We ran MACE-MPA-0 (machine-learned potential) on KMnCl3 (Pm-3m) (-3% biaxial strain in the (111) plane) and found that its energy relative to the unstrained cell is 9.550 meV/atom and its mean in-plane stress, positive in tension is -2.023 GPa.

When GdCoPbSi2 (Aem2) (at 2.5 GPa) is calculated with hybrid DFT (HSE06), the net moment is 1.40 μB per atom.

When In3CuAl3Ge2 (P-62m) is calculated with DFT (LDA), the calculated band gap is 0.00 eV.

We ran TM on Y3SiC (Pm-3m) and found that its energy of formation is -0.57 eV per atom.

When ordered Sr3As1.5P0.5 (Cm) is calculated with DFT (PBEsol), the mean electron mass is 0.43 electron masses.

We ran LAK on YNaGe2S4 (P2/m) and found that its calculated smallest direct gap is 1.596 eV.

When Sc6AsN5 (P31m) is calculated with DFT (PBEsol) (remark: without LO-TO splitting), the top optical phonon is 618 cm⁻¹.

We ran vdW-DF on WNi7 (P-6m2) (remark: doubtful: it includes the strain energy of another functional's geometry) and found that its energy of formation is 0.02 eV per atom.

We ran PET-MAD-S 1.6+D3(BJ) (machine-learned potential) on BiF4 (P1) and found that its volume is 14.5 Å³ per atom.

When IrPtAg2Al4 (P4mm) is calculated with DFT (PBEsol), the bulk modulus is 142 GPa.

We ran rev-vdW-DF2 on HfZrTaNbSn2 (C2) and found that its density of states within about 0.4 eV of the Fermi level is 0.589 states/eV per atom.

When PtZr3S6Se2 (R-3m) is calculated with DFT (r2SCAN), the elastic Debye temperature is 262.7 K.

When ordered HfS1.2Te0.8 (P3m1) is calculated with r²SCAN+D3(BJ), the density of states within about 0.4 eV of the Fermi level is 0.207 states/eV per atom.

We ran DFT (r2SCAN) on USSe (Pnma) ([100] axis strained uniaxially by +1.5%) and found that its net moment is 0.67 μB per atom. When unstrained USSe (PbCl2 type, Pnma) is measured, the saturation moment per atom is 0.333 μB.

We ran DFT (r2SCAN) on CrP (I41md) (with the lattice vectors of VP) and found that its mean distance to the nearest neighbour is 2.354 Å and its mean distance from the Cr site to its 6 nearest neighbours is 2.389 Å.

We ran DFT (LDA) on Zr4Ru (R-3m) (on the lattice of Ti4Ru) and found that its density of states within about 0.2 eV of the Fermi level is 0.685 states/eV per atom.